Simulation summary

NiMgSi (P4/nmm); AM05; heat of formation: -0.42 eV atom⁻¹
La2InTe (Cmcm); BEEF-vdW; heat of formation: -1.02 eV atom⁻¹
Al2ZnCuAu2Sc2 (P-4m2); r2SCAN; heat of formation: -0.60 eV atom⁻¹
ordered Sn0.25Si0.75O2 (Pmmm); PBEsol; heat of formation: -2.36 eV atom⁻¹
AuRb2Cs3Sb2 (R-3m); N12 (remark: doubtful: it includes the strain energy of another functional's geometry); heat of formation: -0.31 eV atom⁻¹
Zn2CaGeSi (I-4m2); LDA; heat of formation: -0.29 eV atom⁻¹
HgTlRbS2 (P2/c); optB88-vdW; heat of formation: -0.65 eV atom⁻¹
SnInCuTe3Se (P1); rMS-RPBEl (remark: doubtful: it includes the strain energy of another functional's geometry); heat of formation: -0.22 eV atom⁻¹
ordered Cd0.75Zn0.25Se0.5Te0.5 (Amm2); PET-OMAD-S (machine-learned potential); heat of formation: -0.46 eV atom⁻¹
RhAgRb2H6 (P-3m1); r2SCAN+D3(BJ)-ATM; heat of formation: -0.30 eV atom⁻¹
Al5AsSb4 (R3m); r2SCAN; heat of formation: -0.31 eV atom⁻¹
Ca3As2P (P-62m); PET-OMAD-S (machine-learned potential); heat of formation: -1.11 eV atom⁻¹
CuHfGe (P4/nmm); r2SCAN+SOC; heat of formation: -0.54 eV atom⁻¹
WMoRh2 (Pmmm); LAK; heat of formation: -0.10 eV atom⁻¹
AlGaBN3 (Imm2); HSE06; heat of formation: -0.80 eV atom⁻¹
Cd3SnS3Te (R3m); r2SCAN; heat of formation: -0.59 eV atom⁻¹
GaZn3AlSe6 (R3m); LDA (remark: doubtful: it includes the strain energy of another functional's geometry); heat of formation: -0.62 eV atom⁻¹
ordered Mo0.75W0.25SSe (P1); rVV10; heat of formation: -0.76 eV atom⁻¹
BiTi2Zr2Sb (I4mm); WC; heat of formation: -0.49 eV atom⁻¹
ordered Cd0.75Mg0.25S0.5Te0.5 (R3m); rMS-RPBEl (remark: doubtful: it includes the strain energy of another functional's geometry); heat of formation: -0.60 eV atom⁻¹
LiBiS2 (R-3m); r2SCAN+D4; heat of formation: -0.75 eV atom⁻¹
Cd2Zn2S3Se (Pm); PBEsol; heat of formation: -0.69 eV atom⁻¹
ordered RbVBr0.5Cl2.5 (Amm2); r2SCAN (remark: not the ground state; doubtful: the run may have ended in a false, metastable or unconverged electronic or spin state); heat of formation: -1.86 eV atom⁻¹
RuCo2Ag (P3m1); PBEsol; heat of formation: 0.31 eV atom⁻¹
Al3Ni4Ge (Im-3m); LDA; heat of formation: -0.59 eV atom⁻¹
Mo2SiGe (Cmmm); r2SCAN-L; heat of formation: 0.18 eV atom⁻¹
MnYSi (P4/nmm); vdW-DF-cx (remark: doubtful: it includes the strain energy of another functional's geometry); heat of formation: -0.60 eV atom⁻¹
SnNiPtSc (F-43m); RPA@r2SCAN; heat of formation: -0.78 eV atom⁻¹
MgCd2ZnS4 (R3m); HSE06; heat of formation: -1.01 eV atom⁻¹
IrCoSi4 (R-3m); PBEsol; heat of formation: -0.55 eV atom⁻¹
La4Zn2O (I4/mmm); PBEsol; heat of formation: -0.93 eV atom⁻¹
K4HCl2Br (P2/m); PBEsol; heat of formation: -1.49 eV atom⁻¹